DFT results

Task: estimate the LAK on r²SCAN geometries result for an O atom (bonded to 1 In and 2 Ga; 2.45 Å from the defect) at interstitial H (charge -1; as H on metal; nearest metals Ga at 1.7 Å, In at 2.0 Å, In at 2.7 Å, Ga at 3.1 Å and Ga at 3.1 Å) in a-InGaZnO4 (cooling rate 270 K/ps) (remark: such values missed their lab check; a learned potential made the glass; usually not the lowest form at this charge).
Answer: quadrupole coupling C_Q of ¹⁷O 4.00 MHz